First-principles data

When CoRu3Ag6Cu6 (space group Pm) is calculated with HSE06 (remark: doubtful: it includes the strain energy of another functional's geometry), the formation energy referenced to the R-3m phases of Co2Ag3Cu3 and Ru2Ag3Cu3 is -42.34 meV per atom. We ran r²SCAN on CoRuAg3Cu3 (space group P2/m) (remark: doubtful) and found that its formation energy referenced to the R-3m phases of Co2Ag3Cu3 and Ru2Ag3Cu3 is -9.694 meV per atom.